r²SCAN ΔSCF on r²SCAN+rVV10 geometries run on bare Ru(0001) surface, surface Ru atom (bonded to 9 Ru, and to O of the adsorbate; level with the adsorbate-free surface's top heavy atom; one of 3 alike) beside intact adsorbed Ru(acac)3, coverage 0.63 per nm² (remark: its lab check passed, but had no case like this; partly dissociated, with a bond stretched by over 18%) finished: core-level Ru 3d5/2 binding energy (from the Fermi level, calibrated to one measured line) = 279.88 eV, core-level Ru 3d5/2 binding-energy shift (relative to the substrate's own line) = -0.11 eV, initial-state part of the Ru 3d5/2 shift (relative to the substrate's own line) = -0.04 eV, final-state (screening) part of the Ru 3d5/2 shift (relative to the substrate's own line) = -0.07 eV